Computed values

wurtzite BeO (P6₃mc), (101̄0) plane strained biaxially by -1%
functional: Tersoff (force field)
E_strain: 2.435 meV/atom
average in-plane stress (σ_xx + σ_yy)/2 (tensile > 0): -5.357 GPa

CrB4 (Immm), -0.8% uniaxial strain along [100]
functional: MACE-MPA-0 (machine-learned potential)
E_strain: 0.631 meV/atom
σ_uniaxial (tensile > 0): -3.366 GPa

Ca1 Li2 Rb2 Se4 Zn1 (C222), [010]–[001] shear strain: +3.38%
functional: DFT-PBEsol
E_strain: 0.582 meV/atom
shearing stress: 0.208 GPa

CsRbV2N4 (F-43m), +1% uniaxial strain along [110]
functional: AM05
E_strain: 0.596 meV/atom
σ_uniaxial (tensile > 0): 1.131 GPa